* AlCl3 + CH3OH → Al(CH3O)Cl2 + HCl (gas-phase protonolysis): r2SCAN-D4//ωB97X-D3(BJ) reaction enthalpy at 298 K 14.5 kJ/mol
* PtCl2(CO)2 + N2H4 → Pt(NH2NH)Cl(CO)2 + HCl (gas-phase protonolysis): PBE0-D3(BJ)//ωB97X-D3(BJ) (remark: the same calculation in ωB97M-V missed its lab check on transition metals' reaction enthalpies) reaction enthalpy at 298 K 53.9 kJ/mol
* AlF3 + HCl → AlClF2 + HF (gas-phase protonolysis): PW6B95-D3(BJ)//ωB97X-D3(BJ) reaction enthalpy at 298 K 23.4 kJ/mol
* gas-phase reaction RuF3 + H2 → RuHF2 + HF: PBE0-D3(BJ) (remark: not checked against measurements) reaction enthalpy at 298 K -53.8 kJ/mol, reaction entropy at 298 K and 1 bar 17 J/(mol K)